| crystal | case | theory | remark | result |
|---|---|---|---|---|
| Mn replacing Ru at the Σ7 (321) symmetric tilt boundary about [-111] in CsCl-type RuAl | Ru-site substitution at the loosest site, GB area per solute 1.00 nm² | r2SCAN | not checked against measurements | solute binding energy relative to a substitutional site in bulk RuAl, negative if bound 0.15 eV |
| 4H-SiC | vanadium replacing Si paired with Ga replacing Si, 4H polytype, charge -1, spin 1/2, on the hexagonal site of Si and the quasi-cubic site of Si, about Cs symmetry, nucleus: Ga with 4 C at 1.99 to 2.02 Å, part of the defect, 3.08 Å from the atom with the most spin | r2SCAN on HSE06 geometries | rough, as it's sensitive to the k-mesh; the isotropic part lacks core polarization; in a test radical the isotropic part was over 25% off the all-electron value | isotropic hyperfine parameter a(⁶⁹Ga) 1.64 MHz; dipolar hyperfine coupling T(⁶⁹Ga) (A∥ = A_iso + 2T) -2.54 MHz |
| Si32C16O48H32 model of organosilicate glass (SiCOH) in which one bridge in four is CH2 | reaction Si-C + HBr → Si-Br + H-C of one molecule with one Si-C bond, product state for one representative 1.85 Å Si–C bond, attacked Si initially coordinated by 2 O and 2 C, leaving C by 2 H and 2 Si at 109°, 109° and 110° to that bond | r2SCAN+rVV10 | the glass is a bond-switching model | distance of the departing carbon atom from the attacked silicon atom 3.34 Å; distance between the attacked Si and the Br of the molecule 2.25 Å; distance between the Br of the molecule and the transferred H 2.46 Å; distance between the leaving C and the transferred H 1.08 Å |
| fifth transition state in the aqueous cleavage of the Si-N bond of Si(NH2)2-NH in the ring Si(NH2)2NH(SiH2NH)3 (a cluster model of silicon nitride) by water (helped by H3PO4) | 3 further explicit waters, etchant at 1 mol/L, associative path; at this point: Si-O breaks | ωB97M-V/SMD//B3LYP-D4 | - | WBI(Si–N_leaving) 0.70; charge of the central Si in Knizia's intrinsic atomic orbital scheme 1.73 e; leaving N atom charge (IAO) -1.17 e |
| bare Co(0001) | F atom (in CF; bonded to C) of reacted CF2 (split into CF (on Co) and F (on Co)), coverage 1.19 per nm² | r2SCAN ΔSCF on r2SCAN+rVV10 geometries | not checked against measurements; other products may be lower | F 1s binding energy shift relative to F bonded to C in gas-phase CF2 (work function of the adsorbate-free surface added) -4.59 eV; F 1s BE shift, initial-state part (adsorbate-free surface WF added, reference: F bonded to C in gas-phase CF2) -0.54 eV; F 1s BE shift due to final-state effects, referenced to F bound to C in CF2 vapor (WF of the adsorbate-free surface added to the BE) -4.05 eV |
| bare monoclinic ZrO2(-111) | C atom (bonded to 2 F and C, and to O of the surface) of intact adsorbed hexafluorobutadiene, coverage 0.75 per nm² | r2SCAN on r2SCAN+rVV10 geometries | at best metastable, as a reacted form is lower | initial-state Bader charge of C (no core hole) 1.74 e; QTAIM charge of C in the presence of the core hole, including the hole's charge 0.67 e; gain in QTAIM electron population of the adsorbate due to the core hole (exaggerates the charge transfer) 0.82 |
| diffusion of the pair of substitutional Ti and a vacancy on Al sites in bulk L12 Al3Sc | - | r2SCAN | not checked against measurements; not relaxed in its magnetic state | E_mig 1.16 eV |
| Ni(CH2CHCH2)2 + SiH3N(CH3)2 → Ni(CH2CHCH2)(N(CH3)2) + SiH3CH2CHCH2 ligand-transfer reaction in the gas phase | - | PBE0-D3(BJ)//ωB97X-D3(BJ) (ωB97X-V for some structures) | not checked against measurements | H(TS) − ΣH(isolated starting reactants) at 298 K for step 2 of 2 on the singlet path 93.2 kJ/mol |